Formula; Symmetry; System; Method; Remark; Result
ZrSi; Cmcm; Zr vacancy defect complexed with a N interstitial defect (Vac_Zr–N_i); r2SCAN meta-GGA; not checked against measurements; "relative formation energy of N (most stable site = 0) under extreme Zr-rich conditions, at which a native defect forms at no energy cost 6.40 eV; relative formation energy of N (most stable site = 0) under extreme Si-rich conditions, at which a native defect forms at no energy cost 0.21 eV; formation energy above that of the most favorable N site, for chemical potentials at the middle of their allowed range 2.51 eV"
Al8Mo3; C2/m; Mo vacancy defect complexed with a N interstitial defect (Vac_Mo–N_i), vacancy at the 2a Wyckoff position of Mo, unit cell with β = 101°; RPBE; not checked against measurements; "relative formation energy of N (most stable site = 0) under extreme Al-rich conditions, at which a native defect forms at no energy cost 0.11 eV; relative formation energy of N (most stable site = 0) under extreme Mo-rich conditions, at which a native defect forms at no energy cost 2.24 eV; formation energy above that of the most favorable N site, for chemical potentials at the middle of their allowed range 1.06 eV"
Ni5Al3; Cmmm; rearranged defect originating from N_Al, initially on the 4j Al site, setting with a < b; RPBE; "not checked against measurements; a host atom left its site as it relaxed"; "relative formation energy of N (most stable site = 0) under extreme Ni-rich conditions, at which a native defect forms at no energy cost 0.81 eV; relative formation energy of N (most stable site = 0) under extreme Al-rich conditions, at which a native defect forms at no energy cost 1.35 eV; formation energy above that of the most favorable N site, for chemical potentials at the middle of their allowed range 1.08 eV"